HSE predicts that SnInSrH (P3m1, #156) has a calculated band gap of 0.78 eV. HSE gives Mg6Se5S (C2/m) a calculated band gap of 2.78 eV.